| crystal | space group | system | theory | work function [eV] |
|---|---|---|---|---|
| Nb5Pd4As4 | - | (110) film, about 7 Å thick | DFT (LDA) | 4.52 |
| Zr2TiZn3 (1 0 1) surface | P4/mmm, #123 | 9.2 Å thick | r2SCAN+SOC | 3.82 |